Calculated properties

r²SCAN+rVV10 predicts that ZnGeAs2(101)/AgInS2(101), lattice match 2 (remark: this method missed its lab check) has a band offset VBM(ZnGeAs2) − VBM(AgInS2) of 0.35 eV and a band offset CBM(ZnGeAs2) − CBM(AgInS2) of 0.16 eV.